Computed values

[rev-vdW-DF2] Sn2SSe (space group Pmc21, #26), two-dimensional crystal, N = 3 layers: calculated minimum direct band gap = 0.993 eV